DFT results

According to PBEsol, AsBaGaRh2 [#107] (remark: without LO-TO splitting) has an ω_max(Γ) of 265 cm⁻¹.

At the PBEsol level, CaNNiP [#129] (remark: without LO-TO splitting) shows an ω_max(Γ) of 969 cm⁻¹.